## Sr2SnS4 (Ama2, #40), substitutional Li on the Sr site, 4b lattice site, (x, y, z) = (0.25, 0.19, 0.46), growth limit where this defect forms most easily
r2SCAN+rVV10 with HSE06 band edges results
remark: further charges may be stable
formation energy with Fermi level in mid gap: 0.32 eV